Relaxed structures from a DFT study of an ordered monolayer of the carboxylic acid C3H6O2 (R-COOH → RCOO* + H*, R = ethyl, H* on a surface anion) on bare monoclinic HfO2(001)

They can include metastable forms, forms that only their symmetry keeps from distorting, and reference structures, such as a clean host or a free molecule. Many lattices were held, and may come from another functional. Learned potentials proposed many of the starting structures, and made any amorphous part.

A slab (6 C, 12 H, 24 Hf and 52 O atoms), relaxed in rev-vdW-DF2 with the first 18 atoms held:
94
Lattice="-10.179 5.1842 0 -5.0895 -5.1842 0 0 0 36" pbc="T T F"
O -11.226 -1.498 1
O -6.136 -1.498 1
O -11.226 3.686 1
O -13.978 1.035 1.263
O -8.889 1.035 1.263
O -3.799 1.035 1.263
Hf -12.462 -0.235 1.895
Hf -7.373 -0.235 1.895
Hf -2.283 -0.235 1.895
Hf -4.983 -2.785 2.099
Hf -10.072 2.399 2.099
Hf -4.983 2.399 2.099
O -8.629 -1.515 2.667
O -3.539 -1.515 2.667
O -8.629 3.67 2.667
O -6.546 -3.885 2.998
O -11.635 1.299 2.998
O -6.546 1.299 2.998
O -11.328 -1.209 3.553
O -6.239 -1.22 3.587
O -11.338 3.959 3.58
O -4.227 -3.589 4.006
O -9.305 1.607 3.979
O -4.231 1.615 4.036
Hf -7.692 2.807 4.439
Hf -7.697 -2.376 4.481
Hf -2.611 -2.393 4.468
Hf -5.441 -4.974 4.839
Hf -10.523 0.241 4.813
Hf -5.414 0.202 4.839
O -8.912 -0.963 5.259
O -3.833 -1.015 5.293
O -8.939 4.155 5.291
O -12.109 1.279 5.737
O -6.974 1.299 5.706
O -7.011 -3.898 5.761
O -11.639 -1.346 6.099
O -6.582 -1.368 6.196
O -1.481 -1.361 6.181
O -4.673 -4.255 6.69
O -9.729 1.029 6.65
O -4.697 0.881 6.778
Hf -8.079 -0.144 7.05
Hf -13.17 -0.215 7.064
Hf -3.062 -0.34 7.154
Hf -5.815 2.436 7.439
Hf -5.915 -2.894 7.497
Hf -10.918 2.431 7.561
O -4.252 -1.799 7.885
O -9.269 -1.552 7.875
O -9.303 3.642 8.018
O -7.385 1.38 8.288
O -7.542 -3.91 8.381
O -12.481 1.264 8.398
O -11.971 -1.237 8.663
O -1.888 -1.325 8.821
O -6.879 -1.211 8.926
O -10.007 1.594 9.315
O -5.163 -3.741 9.399
O -5.163 1.863 9.469
Hf -8.336 2.712 9.663
Hf -3.499 -2.554 9.82
Hf -8.635 -2.155 9.805
Hf -11.318 0.221 10.034
Hf -5.85 0.094 10.087
Hf -1.652 0.357 10.109
O -3.93 -0.548 10.201
O -9.594 -0.707 10.725
O -9.977 3.878 10.787
O -7.589 1.124 10.899
O -7.633 -3.338 11.023
O -12.362 1.618 10.956
O -12.459 -1.244 11.121
H -8.31 0.441 11.065
O -4.627 -2.645 11.761
O -6.063 -0.898 11.901
C -10.659 3.733 11.873
H -12.882 -0.992 11.958
O -1.506 -0.705 12.03
C -5.504 -1.975 12.37
H -9.814 1.879 12.474
C -10.219 2.786 12.954
H -12.17 2.008 13.445
H -7.014 -2.826 13.515
H -9.352 3.262 13.457
H -5.011 -4.367 13.736
C -5.999 -2.435 13.715
C -11.311 2.455 13.965
H -6.135 -1.542 14.346
C -5.131 -3.491 14.389
H -11.655 3.362 14.483
H -4.129 -3.098 14.617
H -10.932 1.746 14.716
H -5.594 -3.823 15.329
